Calculated properties

Q: What does DFT (PBEsol) give for the (11-20) face of trigonal Zn2CdSTe2 (P3m1) (6.4 Å thick layer)?
A: The E_surf is 0.4 J m⁻².

Q: What does EAM (force field) give for orthorhombic Pt2Ni6Zr (Immm)?
A: The polycrystalline transverse sound velocity is 2.072 km s⁻¹ and the Debye temperature from elastic constants is 299.7 K.